Computed values

At the r²SCAN with spin–orbit coupling level, W2CoRh [P4/mmm] shows a Co orbital magnetic moment (spin quantization axis along [110]) of 0.098 μ_B.
At the r²SCAN with spin–orbit coupling level, Ti6CrGa5 [#71] shows a Cr orbital magnetic moment (spin quantization axis along c) of -0.013 μ_B and an orbital magnetic moment of chromium with spins along the b axis of -0.017 μ_B.
At the r²SCAN with spin–orbit coupling level, VMnP [#62] shows an orbital magnetic moment of manganese with spins along the b axis of 0.018 μ_B and a Mn orbital magnetic moment (spin quantization axis along c) of 0.020 μ_B.
At the r²SCAN with spin–orbit coupling level, VCuAu [#129] shows a V orbital magnetic moment (spin quantization axis along c) of -0.010 μ_B.
According to r²SCAN with spin–orbit coupling, D019 Fe3Sn has a Fe orbital magnetic moment (spin quantization axis along c) of 0.065 μ_B and a Fe orbital moment for magnetization along the a axis of 0.061 μ_B.
According to r²SCAN with spin–orbit coupling, Ti2CoIr2CuIn2 [#115] has a Co orbital magnetic moment (spin quantization axis along c) of 0.045 μ_B and a Co orbital moment for magnetization along the a axis of 0.044 μ_B.
At the r²SCAN with spin–orbit coupling level, VOBr [Pmmn] shows an orbital contribution to the V magnetic moment with spins oriented along [1 0.95 0] of -0.026 μ_B and an orbital contribution to the V magnetic moment with spins oriented along [1 −0.87 0] of -0.026 μ_B.
According to r²SCAN with spin–orbit coupling, MnPt6Ge [#123] has a Mn orbital moment for magnetization along the a axis of 0.028 μ_B and a Mn orbital magnetic moment (spin quantization axis along c) of 0.029 μ_B.
At the r²SCAN with spin–orbit coupling level, ScVMn4 [#160] shows a Sc orbital magnetic moment (spin quantization axis along c) of -0.002 μ_B and a Sc orbital moment for magnetization along the a axis of -0.003 μ_B.
According to r²SCAN with spin–orbit coupling, Fe2AuO [#46] has an orbital magnetic moment of oxygen with spins along the b axis of 0.001 μ_B and an O orbital magnetic moment (spin quantization axis along c) of 0.002 μ_B.
At the r²SCAN with spin–orbit coupling level, Cr2NiRh9 [P4/mmm] shows a Cr orbital magnetic moment (spin quantization axis along c) of 0.010 μ_B.
At the r²SCAN with spin–orbit coupling level, YFeSbO6 [#149] shows an orbital contribution to the Fe magnetic moment with spins oriented along [1 0 −0.83] of 0.000 μ_B and a Fe orbital magnetic moment (spin quantization axis along [304]) of 0.015 μ_B.
According to r²SCAN with spin–orbit coupling, TiV2 [P63/mmc] has a Ti orbital magnetic moment (spin quantization axis along c) of -0.008 μ_B.
According to r²SCAN with spin–orbit coupling, CaCrGe3 [P63/mmc] has a Cr orbital magnetic moment (spin quantization axis along c) of -0.004 μ_B and a Cr orbital moment for magnetization along the a axis of -0.010 μ_B.
At the r²SCAN with spin–orbit coupling level, Y2FePt9 [#123] shows a Fe orbital magnetic moment (spin quantization axis along c) of 0.070 μ_B and a Fe orbital moment for magnetization along the a axis of 0.053 μ_B.
According to r²SCAN with spin–orbit coupling, FeCo6Zn [#187] has a Fe orbital magnetic moment (spin quantization axis along c) of 0.067 μ_B, a Zn orbital magnetic moment (spin quantization axis along c) of -0.002 μ_B, a Fe orbital moment for magnetization along the a axis of 0.067 μ_B and a Zn orbital moment for magnetization along the a axis of -0.002 μ_B.
At the r²SCAN with spin–orbit coupling level, NbFeSn2 [#107] shows a Fe orbital magnetic moment (spin quantization axis along [012]) of 0.065 μ_B and an orbital contribution to the Fe magnetic moment with spins oriented along [0 1 −0.02] of 0.058 μ_B.
According to r²SCAN with spin–orbit coupling, La3Fe13B2 [P6/mmm] has a B orbital magnetic moment (spin quantization axis along c) of -0.003 μ_B and a B orbital moment for magnetization along the a axis of -0.002 μ_B.
According to r²SCAN with spin–orbit coupling, MnNiGa2 [P4/mmm] has a Mn orbital magnetic moment (spin quantization axis along c) of 0.018 μ_B and a Mn orbital moment for magnetization along the a axis of 0.011 μ_B.
According to r²SCAN with spin–orbit coupling, Ta4VFe3 [#47] has an orbital contribution to the V magnetic moment with spins oriented along [0 1 −0.57] of -0.052 μ_B and an orbital contribution to the V magnetic moment with spins oriented along [0 1 0.43] of -0.050 μ_B.
At the r²SCAN with spin–orbit coupling level, Ni2RuS4 [#74] shows a Ru orbital magnetic moment (spin quantization axis along c) of 0.007 μ_B and a Ru orbital moment for magnetization along the a axis of 0.021 μ_B.
According to r²SCAN with spin–orbit coupling, CrRhAs2 [#26] has a Cr orbital moment for magnetization along the a axis of 0.004 μ_B, a Rh orbital moment for magnetization along the a axis of 0.004 μ_B, an orbital magnetic moment of chromium with spins along the b axis of 0.003 μ_B and an orbital magnetic moment of rhodium with spins along the b axis of 0.002 μ_B.
At the r²SCAN with spin–orbit coupling level, MgInCrS4 [Imma] shows a Cr orbital moment for magnetization along the a axis of -0.018 μ_B and a Cr orbital magnetic moment (spin quantization axis along c) of -0.018 μ_B.
At the r²SCAN with spin–orbit coupling level, Cr2NiRh5 [#139] shows a Cr orbital magnetic moment (spin quantization axis along c) of -0.001 μ_B.